crystal; space group; method; plasma energy (carriers by spin, majority) [eV]; states at Fermi level (carriers by spin, majority) [per eV per atom]; electron phonon coupling lambda (carriers by spin, majority); transport electron phonon coupling (carriers by spin, majority); plasma energy (carriers by spin, minority) [eV]; states at Fermi level (carriers by spin, minority) [per eV per atom]
YFe4Al8; I4/mmm, tetragonal; GGA-PBEsol; 2.6; 0.20; 0.20; 0.21; 2.1; 0.43